## gas-phase dissociation dmap → (CH3)2NCH2C(O)CH3 + H, parent molecule: 1-dimethylamino-2-propoxyl radical
CCSD(T)//ωB97X-D3(BJ) results
remark: not checked against measurements
0 K bond dissociation energy: 0.55 eV

## In-Ga-Zn oxide (amorphous, 5:1:3 metal atomic ratio), O atom (bonded to 1 In and 2 Ga; 3.06 Å from the defect) at an O vacancy (charge +2; the missing O was bonded to 2 In, 1 Ga and 1 Zn; nearest metals In at 2.3 Å, In at 2.3 Å, Zn at 2.5 Å, Ga at 2.9 Å and In at 3.3 Å)
r2SCAN results
remark: not checked against measurements; a learned potential made the glass; the structure isn't a minimum in HSE06; includes a lasting rearrangement of the glass; without the cell's charged background, about 0.2 eV higher per unit of positive charge; with the core hole its sign may differ
O 1s binding energy shift in the initial-state approximation, relative to the O mean in the pristine film: 0.42 eV
initial-state ΔBE(O 1s) vs. the same atom without the defect: -0.11 eV

## V_O in amorphous In-Ga-O (In:Ga = 3:1 at. ratio), sample-averaged
r2SCAN + transition-state theory results
remark: a learned potential made the glass; not checked against measurements
log10 D (cm²/s) at 100 °C, q = +2: -20.1
log10 D (cm²/s) at 200 °C, q = +2: -16.1
log10 D (cm²/s) at 300 °C, q = +2: -13.5
log10 D (cm²/s) at 400 °C, q = +2: -11.7

## wurtzite Al0.75Sc0.25N with B on 8.33% of the cation sites, (0001) film at -3% biaxial strain, one quasi-random Al32Sc12B4N48 cell
PBEsol results
remark: not checked against measurements
low-frequency dielectric constant for E ⊥ c, clamped cell: 10.80
static dielectric constant along c at fixed strain: 11.86

## amorphous Si3N4 with 4.3 NH2 and 4.3 NH per nm², carrying the product of Mo(CO)6 → Mo(CO)5* + CO, reaction Mo(CO)5* + H2 → Mo(CO)5(H2) (which leaves the surface), 1.16 nm² periodic slab model
rev-vdW-DF2//r2SCAN+rVV10 results
remark: not checked against measurements; its edge-sharing tetrahedra may be unusually reactive; one patch of a glass that a learned potential made; the slab has a lower form
activation energy E_a referenced to the adsorbed state: 1.01 eV
ΔE‡ relative to the separated reactants: 0.91 eV
ΔE_rxn (separated reactants → adsorbed products): 0.50 eV
overall energy change of reaction from isolated reactants to isolated products: 1.09 eV
gaseous product desorption energy: 0.58 eV

## polar o-phase (Pca21) HfO₂ (001) film with 6 layers of metal ions and vacuum on both sides, polar axis c, 1×2 cell, with 2 × (OH⁻ added on the positive face and H⁺ added on the negative face), doped with 1 Ta for Hf and 1 N for O per 52 Å² cell, dopants in the outermost cation layer at the polarization's negative face
PBEsol on r2SCAN+rVV10 geometries results
remark: the same calculation in r2SCAN+rVV10 missed its lab check; includes a lasting rearrangement of the host
segregation energy from the film's middle (negative if favorable): -1.142 eV per Ta

## biaxially strained (+1.5%) clean Ge(001)-(2×1), reaction Si2H6(g) → SiH3* + SiH3* (dissociative adsorption; the two halves go to facing atoms of two dimer rows) at whichever two nearby dimer atoms give the lowest path (bare Ge and bare Ge), 2.64 nm² simulation cell
HSE06-D3(BJ)//r2SCAN+rVV10 results
remark: not checked against measurements; other bonds change too; the product isn't quite the equation's
energy of reaction, from isolated reactants to product: -0.01 eV

## θ-CuAl₂
r2SCAN + Boltzmann transport with electron-phonon scattering results
remark: this method missed its lab check
a-axis phonon-limited resistivity at 295 K: 5.51 μΩ-cm
electron-phonon resistivity at 295 K along [001]: 5.27 μΩ-cm
phonon-limited electrical resistivity at 295 K from the direction-averaged conductivity: 5.43 μΩ-cm
phonon-limited electron mean free path at 295 K, calculated as ρλ divided by the phonon-limited resistivity: 14.5 nm

## clean NiAl(110), surface Ni atom (bonded to 6 Al and 4 Ni, and to Cl of the adsorbate; 0.1 Å below the adsorbate-free surface's top heavy atom) beside reacted GaCl3 (split into Cl2Ga (on Al and Ni) and Cl (on Al and Ni)), θ = 1.08 nm⁻²
RPBE ΔSCF on r2SCAN+rVV10 geometries results
remark: its lab check passed, but had no case like this; other products may be lower
Ni 2p3/2 core-level binding energy relative to E_F (calibrated against one experimental peak): 852.42 eV
Ni 2p3/2 BE shift from the substrate signal: -0.45 eV

## acetylacetone (enol) adsorbed on dried amorphous SiO2, with strained, exposed Si and 1.4 free OH per nm², coverage 0.69 × 10¹⁴ cm⁻², molecular state
ωB97M-V//r2SCAN+rVV10 results
remark: the same calculation in r2SCAN+rVV10 missed its lab check; one small patch, and a learned potential made the glass; the surface is metastable, as it has a lower form; at best metastable, as a reacted form is lower in r2SCAN+rVV10
adsorption energy, negative when adsorption is favourable: -1.81 eV

## bare W(110), F atom (bonded to Mo, and to W of the surface; one of 2 alike) of intact adsorbed MoF6, coverage 0.88 per nm²
RPBE ΔSCF on r2SCAN+rVV10 geometries results
remark: not checked against measurements; partly dissociated, with a bond stretched by over 18%; at best metastable, as a reacted form is lower
ΔE_B(F 1s) relative to Mo-bonded F in MoF₆ gas with the surface's pre-adsorption work function added: -3.82 eV

## 2H-WS₂ (space group P6₃/mmc), Ca incorporated on the W sublattice (Ca_W)
r2SCAN+rVV10 with HSE06 band edges results
acceptor ionization energy (0/1-): 0.27 eV
acceptor level (0/1-) below E_c: 1.31 eV
double acceptor level (1-/2-) above E_v: 0.83 eV
double acceptor level (1-/2-) below E_c: 0.75 eV

## vdW bilayer with a WSe₂ lower layer and a MoSSe upper layer (inner S, central Mo, outer Se) stacked AbA CaC, stacking sequence read from the bottom up, capital letters denote anions, lattice-matched by strain
LDA results
remark: not checked against measurements
valence band edge referenced to the upper vacuum level: -4.692 eV
CBM vs. vacuum (top surface): -3.943 eV

## product complex for the gas-phase ligand-exchange reaction RuF₅ + AlCl₃ → RuClF₄ + AlCl₂F, quartet state
r2SCAN-D4//ωB97X-D3(BJ) results
remark: not checked against measurements; spin-contaminated
H(298 K) − ΣH(free reactants, 298 K): -267.5 kJ mol⁻¹

## AlCl3 adsorbed on bare amorphous InGaZnO4, coverage 0.86 per nm², intact
RPBE-D3//r2SCAN+rVV10 results
remark: not checked against measurements; one small patch, and a learned potential made the glass; counts from the monomer, though the vapour can be largely dimers
adsorption energy, negative when adsorption is favourable: -3.04 eV

## W in place of one Ru atom 0.7 Å below the Ru(10-10) surface
rev-vdW-DF2 results
remark: this method missed its lab check on pure metals
substitution energy E_sub (W on the Ru site, elemental solid reference states): -0.46 eV
E_segr from a like site at 4.6 Å depth to this site (negative if exothermic): -0.20 eV